1. amorphous Zr45Ti30Bi20Hf5 oxide: r2SCAN+rVV10 (remark: a learned potential made the glass) volumetric mass density 5.998 g/cm³, E 110 GPa, average cation coordination number 6.04, average bond distance 2.117 angstrom, formation energy -3.15 eV per atom
2. amorphous Zn64W20Ge16 oxide: r2SCAN+rVV10 (remark: a learned potential made the glass) volumetric mass density 5.673 g/cm³, E 69.1 GPa, average cation coordination number 4.50, average bond distance 1.924 angstrom, formation energy -1.82 eV per atom
3. amorphous Co68Zr17Fe15: r2SCAN (remark: a learned potential made the glass) volumetric mass density 8.212 g/cm³, average CN 12.5, average bond distance 2.637 angstrom, formation energy -0.0255 eV per atom
4. amorphous silicon lanthanum titanium oxide (Si0.5La0.29Ti0.21O1.855): r2SCAN+rVV10 (remark: a learned potential made the glass) volumetric mass density 3.996 g/cm³, E 81.5 GPa, average cation coordination number 5.24, average bond distance 2.055 angstrom, formation energy -3.30 eV per atom
5. amorphous As50Sn15Sb5Te30: r2SCAN+rVV10 (remark: a learned potential made the glass) volumetric mass density 5.567 g/cm³, E 26.8 GPa, average CN 2.93, average bond distance 2.713 angstrom, formation energy 0.0453 eV per atom
6. amorphous S-Ge (37 at.% Ge, balance S): r2SCAN+rVV10 (remark: a learned potential made the glass) volumetric mass density 2.968 g/cm³, E 22.2 GPa, average CN 2.71, average bond distance 2.248 angstrom, formation energy -0.275 eV per atom
7. amorphous niobium germanium oxide (Nb0.73Ge0.27O2.365): r2SCAN+rVV10 (remark: a learned potential made the glass) volumetric mass density 3.904 g/cm³, E 55.0 GPa, average cation coordination number 5.11, average bond distance 1.901 angstrom, formation energy -2.55 eV per atom
8. amorphous hafnium tantalum niobium oxide (Hf0.5Ta0.26Nb0.24O2.25): r2SCAN+rVV10 (remark: a learned potential made the glass) volumetric mass density 7.643 g/cm³, E 110 GPa, average cation coordination number 6.05, average bond distance 2.044 angstrom, formation energy -3.30 eV per atom
9. amorphous Fe-B-Si (14 at.% B and 6 at.% Si, balance Fe): r2SCAN (remark: a learned potential made the glass) volumetric mass density 7.229 g/cm³, average CN 12.3, average bond distance 2.509 angstrom, formation energy 0.00683 eV per atom
10. amorphous tantalum titanium bismuth oxide (Ta0.5Ti0.37Bi0.13O2.185): r2SCAN+rVV10 (remark: a learned potential made the glass) volumetric mass density 6.613 g/cm³, E 84.7 GPa, average cation coordination number 5.54, average bond distance 1.992 angstrom, formation energy -2.94 eV per atom
11. amorphous Si19La15.2Zr3.8O49.7N12.4: r2SCAN+rVV10 (remark: a learned potential made the glass) volumetric mass density 4.571 g/cm³, E 87.6 GPa, average cation coordination number 5.47, average bond distance 2.171 angstrom, formation energy -2.97 eV per atom
12. amorphous W-Ir-Al (31 at.% Ir and 10 at.% Al, balance W): r2SCAN (remark: a learned potential made the glass) volumetric mass density 18.06 g/cm³, average CN 12.3, average bond distance 2.817 angstrom, formation energy 0.0438 eV per atom
13. amorphous Ca7Zr3: r2SCAN (remark: a learned potential made the glass) volumetric mass density 2.479 g/cm³, average CN 12.2, average bond distance 3.722 angstrom, formation energy 0.192 eV per atom
14. amorphous Zr-B-Co (19 at.% B and 8 at.% Co, balance Zr): r2SCAN (remark: a learned potential made the glass) volumetric mass density 6.462 g/cm³, average CN 11.8, average bond distance 2.976 angstrom, formation energy -0.127 eV per atom
15. amorphous gallium tin zinc oxide (Ga0.37Sn0.37Zn0.26O1.555): r2SCAN+rVV10 (remark: a learned potential made the glass) volumetric mass density 5.961 g/cm³, E 120 GPa, average cation coordination number 5.03, average bond distance 1.994 angstrom, formation energy -1.82 eV per atom
16. amorphous tin germanium tungsten aluminum oxide (Sn0.5Ge0.28W0.17Al0.05O2.145): r2SCAN+rVV10 (remark: a learned potential made the glass) volumetric mass density 5.741 g/cm³, E 86.7 GPa, average cation coordination number 5.18, average bond distance 1.944 angstrom, formation energy -1.86 eV per atom
17. amorphous Ni50Au40Ca10: r2SCAN (remark: a learned potential made the glass) volumetric mass density 12.04 g/cm³, average CN 11.8, average bond distance 2.740 angstrom
18. amorphous Si40.3O17.9N41.8: r2SCAN+rVV10 (remark: a learned potential made the glass) volumetric mass density 2.945 g/cm³, E 204 GPa, average cation coordination number 4.01, average bond distance 1.714 angstrom, formation energy -1.54 eV per atom
19. amorphous Si54Al24La22 oxide: a learned potential volumetric mass density 3.335 g/cm³, number density (ρ_N) 69.11 atoms/nm³, average cation coordination number 4.695
20. amorphous Ge5Te70Se25: r2SCAN+rVV10 (remark: a learned potential made the glass) volumetric mass density 5.403 g/cm³, E 18.4 GPa, average CN 2.28, average bond distance 2.701 angstrom, formation energy 0.0774 eV per atom
21. amorphous Fe-Co-B-Ta (20 at.% Co, 12 at.% B and 11 at.% Ta, balance Fe): r2SCAN (remark: a learned potential made the glass) volumetric mass density 9.306 g/cm³, average CN 12.3, average bond distance 2.547 angstrom, formation energy 0.0407 eV per atom
22. amorphous Co-Zr-B-Fe (17 at.% Zr, 15 at.% B and 12 at.% Fe, balance Co): r2SCAN (remark: a learned potential made the glass) volumetric mass density 7.844 g/cm³, average CN 12.0, average bond distance 2.560 angstrom, formation energy -0.0910 eV per atom
23. amorphous bismuth niobium oxide (Bi0.5Nb0.5O2): r2SCAN+rVV10 (remark: a learned potential made the glass) volumetric mass density 6.528 g/cm³, E 55.9 GPa, average cation coordination number 5.71, average bond distance 2.152 angstrom, formation energy -2.25 eV per atom
24. amorphous Si20.7Al9.2La8.4O49.3N12.3: a learned potential volumetric mass density 3.637 g/cm³, number density (ρ_N) 73.95 atoms/nm³, average cation coordination number 4.756
25. amorphous S-Te-Ge (33 at.% Te and 17 at.% Ge, balance S): r2SCAN+rVV10 (remark: a learned potential made the glass) volumetric mass density 3.847 g/cm³, E 16.4 GPa, average CN 2.41, average bond distance 2.388 angstrom, formation energy -0.0852 eV per atom
26. amorphous Co-Zr-Y-Fe (14 at.% Zr, 12 at.% Y and 11 at.% Fe, balance Co): r2SCAN (remark: a learned potential made the glass) volumetric mass density 7.480 g/cm³, average bond distance 2.739 angstrom, formation energy -0.00934 eV per atom
27. amorphous zirconium lead titanium oxide (Zr0.5Pb0.4Ti0.1O1.6): r2SCAN+rVV10 (remark: a learned potential made the glass) volumetric mass density 6.690 g/cm³, E 72.3 GPa, average cation coordination number 5.72, average bond distance 2.226 angstrom, formation energy -2.86 eV per atom
28. amorphous W-B-Co-Ti (38 at.% B, 7 at.% Co and 5 at.% Ti, balance W): r2SCAN (remark: a learned potential made the glass) volumetric mass density 14.33 g/cm³, average CN 11.3, average bond distance 2.558 angstrom, formation energy -0.0312 eV per atom
29. amorphous B40W32Mo18Si10: r2SCAN (remark: a learned potential made the glass) volumetric mass density 11.70 g/cm³, average CN 10.6, average bond distance 2.533 angstrom, formation energy -0.00756 eV per atom
30. amorphous Te-Se-As-In (27 at.% Se, 23 at.% As and 11 at.% In, balance Te): r2SCAN+rVV10 (remark: a learned potential made the glass) volumetric mass density 5.307 g/cm³, E 21.0 GPa, average CN 2.74, average bond distance 2.661 angstrom, formation energy -0.0897 eV per atom
31. amorphous titanium niobium zirconium oxide (Ti0.58Nb0.33Zr0.09O2.165): r2SCAN+rVV10 (remark: a learned potential made the glass) volumetric mass density 4.389 g/cm³, E 108 GPa, average cation coordination number 5.76, average bond distance 1.974 angstrom, formation energy -3.17 eV per atom
32. amorphous Si50Y32Al18 oxide: r2SCAN+rVV10 (remark: a learned potential made the glass) volumetric mass density 3.470 g/cm³, E 95.2 GPa, average cation coordination number 4.94, average bond distance 1.957 angstrom, formation energy -3.30 eV per atom